{"compound": "L12 Cu3Au", "space_group": "Pm-3m", "system": "neutral Cu vacancy, Cu-rich", "method": "r²SCAN", "energy of formation with atoms fixed at their unrelaxed positions [eV]": 0.80, "change in net magnetisation [Bohr magnetons]": 0.0}
{"compound": "MnTeS", "space_group": "P2/m", "method": "r2SCAN+rVV10", "geometric thickness of one layer (without vdW radii) [Å]": 3.57, "repeat distance per layer in the bulk [Å]": 6.05, "closest atomic contact between neighboring layers [Å]": 3.40}